Calculated properties

Compound  Case  Functional  Remark  Result
near-interface Si dangling bond with three C neighbours at nitrided SiO2 on the (0001) and (000-1) faces of 4H-SiC  0.7 Å into the 4H-SiC from interface 1, the Si face, (0001), of 4H-SiC against nitrided SiO2, total charge 0, reaction: Si-H + H′2 → Si-H′ + HH′  RPBE  one path at one site in one model; the same calculation in HSE06 missed its lab check  ΔEIS relative to a lone neutral passivated DB and H2 gas 0.66 eV; TS energy vs. isolated neutral passivated site + H2(g) 2.97 eV; energy of the reaction end point, taking the isolated charge-neutral passivated site plus H2(g) as zero 0.66 eV
an N dangling bond (backed by three Ga) near the interface of Si3N4 on the polar faces of Al0.25Ga0.75N  0.9 Å into the Al0.25Ga0.75N from interface 2, the N face, (000-1), of Al0.25Ga0.75N against Si3N4, total charge 0, reaction: N-H + H′2 → N-H′ + HH′  HISS  one path at one site in one model; an end point may not be fully relaxed; not checked against measurements  ΔEIS relative to a lone neutral passivated DB and H2 gas 0.81 eV